Computed values

hexagonal Cu₃Sn (P6₃/mmc, hexagonal) / AM05 (remark: doubtful) / density of states N(E) averaged over approximately EF ± 0.2 eV 0.288 states/eV per atom
Ta3W5 (Im-3m) / SCAN / density of states N(E) averaged over approximately EF ± 0.2 eV 0.441 states/eV per atom
tetragonal Zr₂AgGa (P4/mmm, tetragonal) / DFT (r2SCAN) / density of states N(E) averaged over approximately EF ± 0.2 eV 0.819 states/eV per atom / mean Fermi velocity ⟨vF⟩ 3.852 10⁵ m/s
monoclinic Ta₂MoCB₂ (Pm, monoclinic) / HISS / density of states N(E) averaged over approximately EF ± 0.2 eV 0.190 states/eV per atom
Er2BiTe (R-3m), on the lattice of Y2BiTe / DFT (r2SCAN) / density of states N(E) averaged over approximately EF ± 0.2 eV 3.051 states/eV per atom / mean Fermi velocity ⟨vF⟩ 0.659 10⁵ m/s / spin polarization around the Fermi energy -93.49 % / largest local spin magnetic moment μ_spin 2.632 μB
tetragonal V₃Zn (P4/mmm, tetragonal) / r2SCAN+SOC / density of states N(E) averaged over approximately EF ± 0.2 eV 0.881 states/eV per atom / mean Fermi velocity ⟨vF⟩ 2.755 10⁵ m/s
tetragonal Ir₂CdAl (P4/mmm, tetragonal), lattice fixed to that of Ir₂ZnAl / PBEsol+SOC / density of states N(E) averaged over approximately EF ± 0.2 eV 0.323 states/eV per atom
rock-salt zirconium nitride (Fm3̄m, cubic), under uniaxial strain of +1.2% in the [001] direction / hybrid DFT (HSE06) / density of states N(E) averaged over approximately EF ± 0.2 eV 0.281 states/eV per atom / mean Fermi velocity ⟨vF⟩ 11.84 10⁵ m/s / elastic strain energy 2.999 meV atom⁻¹ / uniaxial stress σ (positive in tension) 6.393 GPa
Mn3Sn2Al (Cmmm) / r2SCAN+rVV10 (remark: not the ground state) / density of states N(E) averaged over approximately EF ± 0.2 eV 0.649 states/eV per atom / spin polarization around the Fermi energy -33.78 % / largest local spin magnetic moment μ_spin 3.693 μB
monoclinic GaAl₂N₂Sb (Cm, monoclinic) / DFT (PBEsol) / density of states N(E) averaged over approximately EF ± 0.2 eV 0.167 states/eV per atom
tetragonal ZrTaNb (I4mm, tetragonal), lattice fixed to that of TiTaNb / DFT (r2SCAN) / density of states N(E) averaged over approximately EF ± 0.2 eV 1.380 states/eV per atom / mean Fermi velocity ⟨vF⟩ 3.739 10⁵ m/s / Drude plasma energy ħω_p averaged over directions 6.212 eV / ħω_p,ab 6.553 eV / c-axis Drude plasma frequency 5.465 eV / direction-averaged ρλ 5.901 10⁻¹⁶ Ω m²
WVC2 (R-3m) / DFT (LDA) / density of states N(E) averaged over approximately EF ± 0.2 eV 0.535 states/eV per atom / mean Fermi velocity ⟨vF⟩ 5.591 10⁵ m/s
WC-type zirconium monotelluride / AM05 / density of states N(E) averaged over approximately EF ± 0.2 eV 0.145 states/eV per atom
hexagonal TaRuCo (P6₃/mmc, hexagonal) / DFT (LDA) / density of states N(E) averaged over approximately EF ± 0.2 eV 0.663 states/eV per atom
tetragonal LaAg₄Al₂ (I4/mmm, tetragonal) / r2SCAN+D3(BJ)-ATM+SOC / density of states N(E) averaged over approximately EF ± 0.2 eV 0.394 states/eV per atom
tetragonal Ta₂W₂Mo (I4mm, tetragonal) / hybrid DFT (HSE06) / density of states N(E) averaged over approximately EF ± 0.2 eV 0.462 states/eV per atom
HfFeGa5 (P4/mmm), -1.2% uniaxial strain along [100] / DFT (r2SCAN) / density of states N(E) averaged over approximately EF ± 0.2 eV 0.332 states/eV per atom / elastic strain energy 1.397 meV atom⁻¹ / uniaxial stress σ (positive in tension) -2.457 GPa
orthorhombic RhAl₃ (Cmcm, orthorhombic) / DFT (PBEsol) / density of states N(E) averaged over approximately EF ± 0.2 eV 0.365 states/eV per atom / isotropic shear modulus μ (Hill approximation) 59.25 GPa / polycrystalline Young's modulus (Hill) 155.5 GPa / Poisson's ratio νH in the Hill approximation 0.312 / polycrystalline longitudinal elastic wave velocity vl 6.407 km/s / vt (polycrystal) 3.347 km/s
rhombohedral CaHfN₂ (R3̄m, rhombohedral) / DFT (LDA) / density of states N(E) averaged over approximately EF ± 0.2 eV 0.486 states/eV per atom / mean Fermi velocity ⟨vF⟩ 3.296 10⁵ m/s
hexagonal Ta₂VC (P6₃/mmc, hexagonal) / SCAN+rVV10 / density of states N(E) averaged over approximately EF ± 0.2 eV 0.999 states/eV per atom
hexagonal Zr₃Ti₃Ge₂As (P6̄2m, hexagonal), +2% (0001) biaxial strain, out-of-plane dimension fixed / DFT (LDA) / density of states N(E) averaged over approximately EF ± 0.2 eV 0.408 states/eV per atom
CsCl-type TiRu, +4.5% [001]/[110] shear strain / DFT (LDA) / density of states N(E) averaged over approximately EF ± 0.2 eV 0.258 states/eV per atom / mean Fermi velocity ⟨vF⟩ 7.460 10⁵ m/s / elastic strain energy 8.155 meV atom⁻¹ / tangential stress 4.139 GPa
tetragonal ScZr₂MgN (P4/mmm, tetragonal), lattice fixed to that of ScZr₂ZnN / DFT (PBEsol) / density of states N(E) averaged over approximately EF ± 0.2 eV 0.456 states/eV per atom
ZrTa3Zn2 (Fmm2) / DFT (PBEsol) / density of states N(E) averaged over approximately EF ± 0.2 eV 0.813 states/eV per atom / isotropic shear modulus μ (Hill approximation) 71.85 GPa / polycrystalline Young's modulus (Hill) 189.1 GPa / Drude plasma energy ħω_p averaged over directions 3.620 eV / direction-averaged ρλ 11.85 10⁻¹⁶ Ω m² / Poisson's ratio νH in the Hill approximation 0.316
hexagonal PdAg₃ (P6₃/mmc, hexagonal) / hybrid DFT (HSE06) / density of states N(E) averaged over approximately EF ± 0.2 eV 0.245 states/eV per atom
tetragonal MgPt₂In (I4/mmm, tetragonal), -1.5% (001) biaxial strain / hybrid DFT (HSE06) / density of states N(E) averaged over approximately EF ± 0.2 eV 0.177 states/eV per atom / mean Fermi velocity ⟨vF⟩ 13.74 10⁵ m/s / elastic strain energy 4.412 meV atom⁻¹ / average of the two in-plane principal stresses (tension taken as positive) -3.169 GPa
cubic Mo₃Co (Pm3̄n, cubic), lattice fixed to that of Mo₃Al / DFT (LDA) / density of states N(E) averaged over approximately EF ± 0.2 eV 1.243 states/eV per atom / spin polarization around the Fermi energy -25.06 % / largest local spin magnetic moment μ_spin 1.081 μB
cubic NbAgCu₄ (F4̄3m, cubic), lattice fixed to that of NbRuCu₄ / DFT (LDA) / density of states N(E) averaged over approximately EF ± 0.2 eV 0.424 states/eV per atom
trigonal TiPt₂Se₄Te₂ (P3̄m1, trigonal), [112̄0] axis strained by +2%, remaining dimensions unchanged / DFT (LDA) / density of states N(E) averaged over approximately EF ± 0.2 eV 0.489 states/eV per atom / spin polarization around the Fermi energy 19.24 % / largest local spin magnetic moment μ_spin 0.159 μB
Mg2RuGa3 (R-3m), -1% biaxial strain in the (0001) plane / hybrid DFT (HSE06) / density of states N(E) averaged over approximately EF ± 0.2 eV 0.274 states/eV per atom / elastic strain energy 1.821 meV atom⁻¹ / average of the two in-plane principal stresses (tension taken as positive) -1.879 GPa
Pt6Ag2B (Fm-3m) / SCAN (remark: doubtful) / density of states N(E) averaged over approximately EF ± 0.2 eV 0.824 states/eV per atom
orthorhombic Ba₂Sr₃Pd (Immm, orthorhombic), -2.4% (001) biaxial strain / DFT (PBEsol) / density of states N(E) averaged over approximately EF ± 0.2 eV 0.932 states/eV per atom / elastic strain energy 5.687 meV atom⁻¹ / average of the two in-plane principal stresses (tension taken as positive) -0.834 GPa